Calculated properties

DFT (r2SCAN) gives CaTaO₂N (calcium tantalum oxynitride) (P2₁/c, No. 14) (remark: has imaginary modes) a minimum phonon frequency (negative if imaginary) of -165 cm^-1 and an ω_max of 933 cm^-1.
DFT (r2SCAN) gives KCuThS₃ (potassium copper thorium sulfide) (Cmcm, No. 63) (remark: has imaginary modes) a minimum phonon frequency (negative if imaginary) of -10 cm^-1 and an ω_max of 334 cm^-1.
r²SCAN+rVV10 gives (NH4)4Rh(NO3)Cl6 (R32) (remark: has imaginary modes) a minimum phonon frequency (negative if imaginary) of -144 cm^-1, an ω_max of 3409 cm^-1 and an ωLO,max at Γ of 3395 cm^-1.
DFT (r2SCAN) predicts that LiRhTiO₄ (lithium rhodium titanium oxide) (Imma, No. 74) (remark: has imaginary modes) has a minimum phonon frequency (negative if imaginary) of -129 cm^-1, an ω_max of 683 cm^-1 and an ωLO,max at Γ of 683 cm^-1.
DFT (r2SCAN) gives Bi₄Cu₃V₂O₁₄ (bismuth copper vanadium oxide) (P1̄, No. 2) (remark: has imaginary modes) a minimum phonon frequency (negative if imaginary) of -28 cm^-1, an ω_max of 936 cm^-1 and an ωLO,max at Γ of 936 cm^-1.
r²SCAN+rVV10 predicts that ordered Bi₂Te₀.₅S₂.₅ (C2/m, No. 12) (remark: has imaginary modes) has a minimum phonon frequency (negative if imaginary) of -16 cm^-1 and an ω_max of 292 cm^-1.
DFT (r2SCAN) predicts that SrSn₂F₆ (strontium tin fluoride) (C2/c, No. 15) (remark: has imaginary modes) has a minimum phonon frequency (negative if imaginary) of -11 cm^-1, an ω_max of 482 cm^-1 and an ωLO,max at Γ of 482 cm^-1.
DFT (r2SCAN) gives Ca₄Al₆CrO₁₆ (calcium aluminum chromium oxide) (I4̄, No. 82) (remark: has imaginary modes) a minimum phonon frequency (negative if imaginary) of -39 cm^-1, an ω_max of 986 cm^-1 and an ωLO,max at Γ of 986 cm^-1.
DFT (r2SCAN) gives La2MgTiO6 (R-3) (remark: has imaginary modes) a minimum phonon frequency (negative if imaginary) of -28 cm^-1 and an ω_max of 731 cm^-1.
r²SCAN+rVV10 gives MgSe (magnesium selenide) (R3̄m, No. 166) (remark: has imaginary modes) a minimum phonon frequency (negative if imaginary) of -15 cm^-1, an ω_max of 365 cm^-1 and an ωLO,max at Γ of 365 cm^-1.
DFT (r2SCAN) gives Ti2ON (P4/mmm) (remark: has imaginary modes) a minimum phonon frequency (negative if imaginary) of -169 cm^-1 and an ω_max of 566 cm^-1.
DFT (r2SCAN) gives La6HfO12 (R-3) (remark: has imaginary modes) a minimum phonon frequency (negative if imaginary) of -66 cm^-1.
r²SCAN+U gives ZrMoO₄ (zirconium molybdenum oxide) (I4₁/amd, No. 141) (remark: has imaginary modes) a minimum phonon frequency (negative if imaginary) of -63 cm^-1 and an ω_max of 692 cm^-1.
Experiment gives CaO (NaCl type, Fm-3m) a zone-centre LO phonon of 557 cm⁻¹. DFT (r2SCAN) gives CaO (Pm-3m) (remark: has imaginary modes) a minimum phonon frequency (negative if imaginary) of -128 cm^-1, an ω_max of 540 cm^-1 and an ωLO,max at Γ of 540 cm^-1.
r²SCAN+rVV10 predicts that SrAsSe2F (P4/nmm) (remark: has imaginary modes) has a minimum phonon frequency (negative if imaginary) of -201 cm^-1, an ω_max of 401 cm^-1 and an ωLO,max at Γ of 400 cm^-1.
DFT (r2SCAN) gives MoO₃ (molybdenum(VI) oxide) (P4/nmm, No. 129) (remark: has imaginary modes) a minimum phonon frequency (negative if imaginary) of -328 cm^-1.